DFT results

According to r2SCAN, Mg3Pd4Al2 in P-3m1 has a width of the hyperbolic region of 0.00 eV and a mean imaginary part of the interband dielectric function from 800 to 2500 nm of 15. According to r2SCAN, Rb3BiF7 (rubidium bismuth fluoride) in Cm, No. 8 has a mean Bader charge on rubidium atoms of 0.92 e, a mean Bader charge on bismuth atoms of 2.53 e and a mean Bader charge on fluorine atoms of -0.75 e. At the r2SCAN+rVV10 level, C12H12CdCl2N2 in C2/c shows an elastic stiffness constant C44 of 3.1 GPa, an elastic stiffness constant C55 of 12.3 GPa, an elastic stiffness constant C66 of 3.9 GPa, an elastic stiffness constant C15 of 7.0 GPa, an elastic stiffness constant C25 of -1.0 GPa and an elastic stiffness constant C35 of 0.7 GPa. According to r2SCAN+rVV10, Na2HgGeS4 in I-4, No. 82 has a mercury 5d occupation number per atom of 9.9, a band center ε_5d − E_VBM of occupied Hg states of -5.87 eV, a germanium 4s occupation number per atom of 1.2, a band center ε_4s − E_VBM of occupied Ge states of -9.92 eV, a germanium 4p occupation number per atom of 2.2 and a sulfur 3p occupation number per atom of 4.9. According to r2SCAN, CaYCu2Si4 in Amm2 has a plasma frequency ωp of 3.92 eV, a r.m.s. Fermi speed of 6.68 ×10⁵ m/s, a resistivity–mean free path product (ρλ) of 23.1 ×10⁻¹⁶ Ω m², a lowest plasma frequency ωp of 2.39 eV, a maximum Drude plasma frequency of 4.63 eV and an electrical resistivity times electron mean free path (ρ·λ) for transport along the best axis of 17.5 ×10⁻¹⁶ Ω m². According to r2SCAN, Tl2MgF8 (thallium magnesium fluoride) in C2/m, No. 12 has a computed lowest direct energy gap with spin–orbit effects of 2.92 eV. According to r2SCAN+rVV10, Ac2GeBr2 in P-3m1, No. 164 has a computed smallest direct band-gap energy Eg,dir of 0.71 eV and a computed Eg (with SOC) of 0.64 eV. According to r2SCAN+rVV10, PdSe6Cl2 in P2_1/c, No. 14 has a bulk modulus B0 of 22 GPa. At the r2SCAN level, Mg2Pd3O8 (magnesium palladium oxide) in C2/m, No. 12 shows an effective mass mn* for electrons 14° away from [101] of 0.89 m_0, an electron effective mass along the b axis of 1.5 m_0 and an effective mass mn* for electrons 21° away from [10−1] of 1.7 m_0. At the r2SCAN level, BaRh2AsP in Cmcm, No. 63 shows an imaginary dielectric function ε2 (interband only) at 3 eV of 11 and an imaginary dielectric function ε2 (interband only) at 5 eV of 6.8. According to r2SCAN+rVV10, Rb3Y2PuSe6 in C2/m has a selenium 4p occupation number per atom of 4.8 and a band center ε_4p − E_VBM of occupied Se states of -2.33 eV. At the r2SCAN level, the Ti-Ta-Ni compound Ti2TaNi9 in P4/mmm, No. 123 shows a λ_dip (reflectance) of 530 nm and a dip reflectivity R_dip of 61 %. According to r2SCAN+rVV10, CaPaBr6 in C2/m has a volume magnetization μ0M of 0.042 T. According to r2SCAN, Gd2Ni12As7 in P-6 has a plasma frequency ωp of 1.99 eV, a r.m.s. Fermi speed of 2.03 ×10⁵ m/s, a resistivity–mean free path product (ρλ) of 27.8 ×10⁻¹⁶ Ω m², a lowest plasma frequency ωp of 1.36 eV, a maximum Drude plasma frequency of 2.87 eV and an electrical resistivity times electron mean free path (ρ·λ) for transport along the best axis of 14.6 ×10⁻¹⁶ Ω m². At the r2SCAN level, NiP (nickel monophosphide) in Cmc2_1, No. 36 shows a real permittivity ε′ at 633 nm of 0.57 and an imaginary dielectric function ε2(633 nm) of 21. According to r2SCAN+rVV10, C6H4MoN6O8Zn2 in I-42m has a mn* parallel to the (001) plane of 22 m_0 and an electron effective mass along [001] of 24 m_0. At the r2SCAN level, the Zr-Mn-Ir compound ZrMnIr2 in P4/mmm, No. 123 shows a DOS at EF of 0.29 per eV per atom. According to r2SCAN, MoMn2PtN (molybdenum manganese platinum nitride) in P4/mmm, No. 123 has a reflectance at a wavelength of 450 nm of 44 %, a reflectance at a wavelength of 550 nm of 52 %, a reflectance at a wavelength of 633 nm of 54 % and a reflectance at a wavelength of 650 nm of 54 %. According to r2SCAN, the La-Pd-Pt-In compound La3Pd2PtIn3 in P-62m, No. 189 has a 5d-projected local density of states at the Fermi level per eV per lanthanum atom of 1.08, a 4f-projected local density of states at the Fermi level per eV per lanthanum atom of 0.16, a 4d-projected local density of states at the Fermi level per eV per palladium atom of 0.17, a 5d-projected local density of states at the Fermi level per eV per platinum atom of 0.37, a 5s-projected local density of states at the Fermi level per eV per indium atom of 0.037 and a 5p-projected local density of states at the Fermi level per eV per indium atom of 0.98. According to r2SCAN, the Mn-Zn-Ga compound MnZn6Ga2 in C2/m, No. 12 has a manganese 3d occupation number per atom of 5.8, a Mn 3d-band center vs. EF (occupied states) of -3.08 eV, a zinc 3d occupation number per atom of 10, a Zn 3d-band center vs. EF (occupied states) of -8.02 eV, a gallium 4s occupation number per atom of 1.5 and a Ga 4s-band center vs. EF (occupied states) of -6.92 eV. According to r2SCAN, Zr5Ge4 (zirconium germanide) in P6_3/mcm, No. 193 (remark: metallic, and in good metals electrons carry most of the heat) has a B/G of 1.52, a compressional wave velocity of 5.81 km/s, a shear sound velocity of 3.44 km/s, an average sound speed v_avg of 3.81 km/s, a θ_Debye of 425 K and a κph,min of 0.99 W/(m K). According to r2SCAN, Zr3TaC2N2 in R-3m, No. 166 has a bare Drude plasma energy of 6.70 eV, a minimum principal-axis bare plasma energy ħω_p,min of 6.42 eV, a lowest volume plasmon energy Ep of 16.71 eV, a quasi-static Q_LSPR (−ε1/ε2) at 633 nm of 2.4, a solar absorptance of an opaque sample of 29 % and a daylight transmittance of a 10 nm film of 73 %. According to r2SCAN, La2CuPN in P21/m has a 400–700 nm absorption cross section per volume of a sphere in water in the small-particle limit of 13 μm²/μm³ and a 700–1350 nm absorption cross section per volume of a sphere in water in the small-particle limit of 8.5 μm²/μm³. At the r2SCAN level, La2Ni4PtGe3 (lanthanum nickel platinum germanide) in P-4m2, No. 115 shows an imaginary dielectric function ε2 (interband only) at 3 eV of 9.6 and an imaginary dielectric function ε2 (interband only) at 5 eV of 8.0.